Computed values

When the recoil ejection of Br from the surface of initially bare monoclinic HfO2(-111), then modified (O replaced by 2 Br: 3.1 per nm²) (single recoil event of 4.961 eV, outermost Br knocked outward at 0° to the surface normal, 1 Br-Hf bond to the substrate, 1.31 nm² supercell at 0 K) is calculated with r²SCAN molecular dynamics (remark: the fragment may still share charge with the slab where its flight was stopped), the kinetic energy of the Br along the normal (at 15.94 fs) is 4.27 eV, the kinetic energy of the Br along the normal (at 33.5 fs) is 3.36 eV, the kinetic energy of the Br along the normal (at 51.5 fs) is 2.71 eV, the kinetic energy of the Br along the normal (at 72.5 fs) is 2.22 eV and the kinetic energy of the Br along the normal (at 93.49 fs) is 1.92 eV.